Calculated properties

CuSiSbS in R3m
functional: r²SCAN
electron effective mass: 0.23 electron masses

C3H6N6O5 in P21/c, at 6 GPa
functional: HSE06+D3(BJ)
remark: doubtful
electron effective mass: 4.95 electron masses

AgPb2GaS4 in Pmn21
functional: PBEsol
electron effective mass: 0.50 electron masses

Au2SiSe3 in Cmc21
functional: r²SCAN
electron effective mass: 0.43 electron masses